## ScRu3Al2 (010) surface in Cmmm
DFT-r2SCAN results
remark: on (010), with the saddle 0.28 eV below the gas
barrier to splitting gaseous N2 in r2SCAN: 0.00 eV

## FeBe2 (0001) surface in P3m1
DFT-r2SCAN results
remark: on the first side of (0001), next to Be
barrier to splitting gaseous N2 in r2SCAN: 0.50 eV

## Li6Zn2P (0001) surface in P-3m1
DFT-r2SCAN results
remark: on the first side of (0001), next to Li and Zn
barrier to splitting gaseous N2 in r2SCAN: 0.20 eV
barrier to splitting adsorbed N2 in r2SCAN: 0.78 eV
transition-state energy for splitting N2 in r2SCAN: 0.20 eV
energy of N2's fragments side by side in r2SCAN: -0.78 eV

## ScNiSi (101) surface in Pnma
DFT-r2SCAN results
remark: on (101), next to Ni, Sc and Si
barrier to splitting gaseous N2 in r2SCAN: 0.41 eV
barrier to splitting adsorbed N2 in r2SCAN: 1.19 eV
transition-state energy for splitting N2 in r2SCAN: 0.41 eV
energy of N2's fragments side by side in r2SCAN: -0.79 eV

## Re2Fe (103) surface in I4/mmm
DFT-r2SCAN results
remark: on (103)
barrier to splitting gaseous N2 in r2SCAN: 0.00 eV

## TaWB2 in Pmmn, (111) surface
DFT-r2SCAN results
remark: on (111), next to Ta
barrier to splitting gaseous N2 in r2SCAN: 0.03 eV

## YZrGa4 (001) surface in I-4m2
DFT-r2SCAN results
remark: on the Y side of (001), with the saddle 0.25 eV below the gas
barrier to splitting gaseous N2 in r2SCAN: 0.00 eV

## Ta3GeSi5 in C2, (201) surface
DFT-r2SCAN results
remark: on (201), next to Ta
barrier to splitting gaseous N2 in r2SCAN: 0.71 eV

## TaMoB2 (210) surface in P21/m
DFT-r2SCAN results
remark: on (210), next to Ta
barrier to splitting gaseous N2 in r2SCAN: 0.43 eV

## Sr5In3 (001) surface in I4/mcm
DFT-r2SCAN results
remark: on the Sr side of (001), next to Sr
barrier to splitting gaseous N2 in r2SCAN: 0.16 eV
barrier to splitting adsorbed N2 in r2SCAN: 2.08 eV
transition-state energy for splitting N2 in r2SCAN: 0.16 eV

## HfRu3Al2 (11-20) surface in P-3m1
DFT-r2SCAN results
remark: on (11−20), with the saddle 0.30 eV below the gas
barrier to splitting gaseous N2 in r2SCAN: 0.00 eV

## Ti2Ru5OsAl4 (11-20) surface in P-3m1
DFT-r2SCAN results
remark: on (11−20), with the saddle 0.46 eV below the gas
barrier to splitting gaseous N2 in r2SCAN: 0.00 eV

## V3S4 (101) surface in C2/m
DFT-r2SCAN results
remark: on (101), next to S and V
barrier to splitting gaseous N2 in r2SCAN: 4.16 eV
barrier to splitting adsorbed N2 in r2SCAN: 4.54 eV
transition-state energy for splitting N2 in r2SCAN: 4.160 eV
energy of N2's fragments side by side in r2SCAN: 3.31 eV

## Mn8Si2B3 (001) surface in Pmmn
DFT-r2SCAN results
remark: on the Mn side of (001), with the saddle 0.10 eV below the gas
barrier to splitting gaseous N2 in r2SCAN: 0.00 eV

## La2Si3 in Cmcm, (010) surface
DFT-r2SCAN results
remark: on (010), with the saddle 0.05 eV below the gas
barrier to splitting gaseous N2 in r2SCAN: 0.00 eV

## TiAl12 (0001) surface in P63/m
DFT-r2SCAN results
remark: on (0001), next to Al and Ti
barrier to splitting gaseous N2 in r2SCAN: 0.28 eV
transition-state energy for splitting N2 in r2SCAN: 0.28 eV
energy of N2's fragments side by side in r2SCAN: -3.15 eV

## La6NiCu2Ge3 (001) surface in P21/m
DFT-r2SCAN results
remark: on (001), with the saddle 1.57 eV below the gas
barrier to splitting gaseous N2 in r2SCAN: 0.00 eV

## YRh2 in Fd-3m, (311) surface
DFT-r2SCAN results
remark: on (311), with the saddle 0.07 eV below the gas
barrier to splitting gaseous N2 in r2SCAN: 0.00 eV

## ZrIrAl (10-10) surface in P63/mcm
DFT-r2SCAN results
remark: on (10−10), with the saddle 1.04 eV below the gas
barrier to splitting gaseous N2 in r2SCAN: 0.00 eV

## NdCuZn (101) surface in Pnma
DFT-r2SCAN results
remark: on (101), next to Cu, Nd and Zn
barrier to splitting gaseous N2 in r2SCAN: 0.10 eV
barrier to splitting adsorbed N2 in r2SCAN: 0.88 eV
transition-state energy for splitting N2 in r2SCAN: 0.10 eV
energy of N2's fragments side by side in r2SCAN: -1.90 eV

## Nd11Ni4In9 (110) surface in Cmmm
DFT-r2SCAN results
remark: on (110), with the saddle 1.07 eV below the gas
barrier to splitting gaseous N2 in r2SCAN: 0.00 eV

## Sr3In (010) surface in Pnma
DFT-r2SCAN results
remark: on (010), with the saddle 0.28 eV below the gas
barrier to splitting gaseous N2 in r2SCAN: 0.00 eV

## Nd4Ni4In in Immm, (010) surface
DFT-r2SCAN results
remark: on (010), next to Nd and Ni
barrier to splitting gaseous N2 in r2SCAN: 0.03 eV
barrier to splitting adsorbed N2 in r2SCAN: 1.40 eV
transition-state energy for splitting N2 in r2SCAN: 0.03 eV
energy of N2's fragments side by side in r2SCAN: -2.26 eV

## SrLaNiSn (101) surface in Pnma
DFT-r2SCAN results
remark: on (101)
barrier to splitting gaseous N2 in r2SCAN: 0.00 eV

## TaPd24Cu2Zn10Al11 in P-3m1, (11-20) surface
DFT-r2SCAN results
remark: on the TaPd12Cu2Zn4Al5 side of (11−20), next to Al, Pd and Ta
barrier to splitting gaseous N2 in r2SCAN: 0.44 eV
barrier to splitting adsorbed N2 in r2SCAN: 1.42 eV
transition-state energy for splitting N2 in r2SCAN: 0.44 eV
energy of N2's fragments side by side in r2SCAN: -1.40 eV

## ZrRu3C (100) surface in Pm-3m
DFT-r2SCAN results
remark: on the ZrRu side of (100), with the saddle 0.44 eV below the gas
barrier to splitting gaseous N2 in r2SCAN: 0.00 eV